Computed values

[HSE] MnFe₂CoNi₂ intermetallic [P4mm], (110) surface, 3.5 Å thick film: theoretical band gap = 0.00 eV
[HSE] gallium aluminum arsenide (GaAl₂As₃) [Pmn2₁], (100) surface, 10.0 Å thick film: theoretical band gap = 1.41 eV
[HSE] CaNbRh₂ intermetallic, (110) slab, around 9 Å in thickness, indices relative to the ordered structure's axes: theoretical band gap = 0.00 eV
[r2SCAN+D3(BJ)-ATM] Mg6Pd5Sn [Immm]: theoretical band gap = 0.00 eV
[HSE12s] Fe₂Ni₅ intermetallic [C2/c]: theoretical band gap = 0.00 eV
[HSE] CaRhSi [P4/nmm], (100) surface, 14.3 Å film: theoretical band gap = 0.00 eV
[GGA-PBEsol] CoAlF6 [R-3]: theoretical band gap = 0.00 eV
[HSE] PtPd₅GeSi₂(010) slab [Amm2], 5.6 Å thick film: theoretical band gap = 0.00 eV
[HISS] FePd₂Cu intermetallic, (100) slab, ~8 Å thick ({110} of the parent tetragonal lattice), outermost Cu replaced by Zn: theoretical band gap = 0.00 eV
[HSE] CoAu₂CuSn₄ intermetallic [P3m1]: theoretical band gap = 0.00 eV
[HSE] Ru₂PtNiAl₄ intermetallic [P4mm], (110) surface, 6.4 Å thick film: theoretical band gap = 0.00 eV
[HSEsol] NbRhNi intermetallic [Amm2], (010) surface, 5.4 Å thick film: theoretical band gap = 0.00 eV